{"formula": "theta-Al2O3", "lab value": "band gap = 7.4 eV (θ)", "xc": "MS1", "theoretical largest spacing between adjacent energy levels near the Fermi level [eV]": 5.387, "theoretical energy separation between the highest filled and lowest empty states [eV]": 5.387}
{"formula": "monoclinic ordered In0.6Al0.4P0.8As0.2", "sg": "C2", "xc": "PBEsol", "atomic volume [Å³/atom]": 23.7}
{"formula": "tetragonal Au1 Pt2 Sc3", "sg": "P4/mmm", "case": "Cu_Pt center, 1 in every 8 substituted", "xc": "r²SCAN+SOC", "N(E) within ~0.4 eV of E_F [states/eV per atom]": 0.572}
{"formula": "hexagonal Ba2 Cl2 P1 Tl1", "sg": "P-6m2", "case": "(11-20) face, 4.4 Å thin film", "xc": "PBE0@PBE", "E_vac − E_CBM [eV]": 1.89}